Simulation summary

- GeSn2C2 (R3m): rev-vdW-DF2 density of states within about 0.2 eV of the Fermi level 0.336 states/eV per atom
- Cu2GaN2I (I-4m2): r2SCAN density of states within about 0.2 eV of the Fermi level 0.322 states/eV per atom
- CuNiRu2 (Cm): PBE density of states within about 0.2 eV of the Fermi level 1.079 states/eV per atom, mean Fermi velocity 2.541 10⁵ m/s
- Co4ErSi (P-6m2): PBE density of states within about 0.2 eV of the Fermi level 1.754 states/eV per atom, spin polarisation near the Fermi level -75.51 %, largest spin moment on one atom 2.495 μB
- AlCo4Si (P-6m2): PBEsol density of states within about 0.2 eV of the Fermi level 1.288 states/eV per atom, largest spin moment on one atom 0.000 μB
- PdCoPt (Imm2), on the lattice of FeCoPd: PBEsol density of states within about 0.2 eV of the Fermi level 0.959 states/eV per atom, mean Fermi velocity 3.401 10⁵ m/s, spin polarisation near the Fermi level -40.74 %, largest spin moment on one atom 1.847 μB, Drude plasma energy (mean over directions) 6.200 eV, resistivity times mean free path, ρλ (mean over directions) 7.253 10⁻¹⁶ Ω m²
- Ti2PdZn (P4/mmm), -1% biaxial strain in the (001) plane: PBE density of states within about 0.2 eV of the Fermi level 1.038 states/eV per atom, mean Fermi velocity 2.622 10⁵ m/s
- HfTi3Si2Ge2 (Pm), -1.5% biaxial strain in the (001) plane: PBE density of states within about 0.2 eV of the Fermi level 0.328 states/eV per atom
- CaCu5-type Ni5La (P6/mmm), +1.6% biaxial strain in the (0001) plane, other dimensions held: WC density of states within about 0.2 eV of the Fermi level 1.081 states/eV per atom, spin polarisation near the Fermi level -21.59 %, largest spin moment on one atom 0.299 μB
- In4P3As (R-3m), -2.4% biaxial strain in the (10-10) plane, other dimensions held: PBEsol density of states within about 0.2 eV of the Fermi level 0.464 states/eV per atom, energy relative to the unstrained cell 14.94 meV/atom, mean in-plane stress, positive in tension -5.111 GPa
- LiMg7 (P-6m2): PBEsol density of states within about 0.2 eV of the Fermi level 0.368 states/eV per atom
- ZrLu3S4 (Pm-3m): r2SCAN (remark: doubtful) density of states within about 0.2 eV of the Fermi level 0.553 states/eV per atom
- NiPdPtRu (Pmmm), +3% shear strain between [001] and [010]: PBEsol density of states within about 0.2 eV of the Fermi level 1.514 states/eV per atom, energy relative to the unstrained cell 5.301 meV/atom, shear stress 4.272 GPa
- BiAgSe2 (P4/mmm): PW91 density of states within about 0.2 eV of the Fermi level 0.278 states/eV per atom
- AuPt (P-6m2), -0.5% uniaxial strain along [0001]: MS2 density of states within about 0.2 eV of the Fermi level 0.520 states/eV per atom, mean Fermi velocity 7.116 10⁵ m/s, energy relative to the unstrained cell 0.214 meV/atom, uniaxial stress, positive in tension -1.119 GPa
- Hf2NP (R-3m): rev-vdW-DF2 density of states within about 0.2 eV of the Fermi level 0.198 states/eV per atom, mean Fermi velocity 4.087 10⁵ m/s